First-principles data

Q: What does HSE12s give for tetragonal AlAuMo (I4mm, tetragonal)?
A: The DOS within ~0.2 eV of E<sub>F</sub> is 0.370 states/eV per atom and the mean Fermi speed is 4.944 10⁵ m/s.

Q: What does DFT (r2SCAN) give for trigonal N<sub>2</sub>Sc<sub>3</sub> (P-3m1, trigonal)?
A: The DOS within ~0.2 eV of E<sub>F</sub> is 0.321 states/eV per atom.

Q: What does DFT (r2SCAN) give for monoclinic Al<sub>3</sub>AsGaN<sub>3</sub> (Cm, monoclinic) (at 8 GPa)?
A: The DOS within ~0.2 eV of E<sub>F</sub> is 0.058 states/eV per atom.

Task: estimate the rMS-RPBEl result for tetragonal AlAu<sub>2</sub>In (P4/mmm, tetragonal).
Answer: DOS within ~0.2 eV of E<sub>F</sub> 0.368 states/eV per atom and mean Fermi speed 10.38 10⁵ m/s

Task: estimate the hybrid DFT (HSE06) result for cubic InLa<sub>7</sub> (Fm-3m, cubic) (+4.5% uniaxial strain along [110]).
Answer: DOS within ~0.2 eV of E<sub>F</sub> 1.128 states/eV per atom, ΔE vs. the undeformed cell 4.894 meV per atom and applied uniaxial stress (σ > 0 for tension) 1.089 GPa

Q: What does DFT-PBEsol give for orthorhombic AgAu<sub>5</sub> (Cmmm, orthorhombic) (-0.5% uniaxial strain along [010])?
A: The DOS within ~0.2 eV of E<sub>F</sub> is 0.282 states/eV per atom, the ΔE vs. the undeformed cell is 0.119 meV per atom and the applied uniaxial stress (σ > 0 for tension) is -0.262 GPa.

Q: What does hybrid DFT (HSE06) give for tetragonal B<sub>2</sub>Ir<sub>2</sub>LaN<sub>2</sub>Y (P4mm, tetragonal)?
A: The DOS within ~0.2 eV of E<sub>F</sub> is 0.155 states/eV per atom.

Task: estimate the HSEsol result for cubic BPt<sub>6</sub>Y<sub>2</sub> (Fm-3m, cubic).
Answer: DOS within ~0.2 eV of E<sub>F</sub> 0.604 states/eV per atom

Task: estimate the AM05 result for orthorhombic CdHf<sub>2</sub>N (Cmcm, orthorhombic).
Answer: DOS within ~0.2 eV of E<sub>F</sub> 0.433 states/eV per atom

Task: estimate the TM result for NbMo2 (Cmcm).
Answer: DOS within ~0.2 eV of E<sub>F</sub> 0.508 states/eV per atom

Task: estimate the DFT-PBEsol result for orthorhombic Ni<sub>3</sub>S (Cmcm, orthorhombic).
Answer: DOS within ~0.2 eV of E<sub>F</sub> 0.932 states/eV per atom

Task: estimate the HSE12s result for orthorhombic Al<sub>4</sub>Ir<sub>3</sub>Pt (Pmmm, orthorhombic).
Answer: DOS within ~0.2 eV of E<sub>F</sub> 0.174 states/eV per atom